Computed values

hexagonal close-packed Re by optB88-vdW (remark: doubtful) -> average Fermi velocity 5.063 10⁵ m/s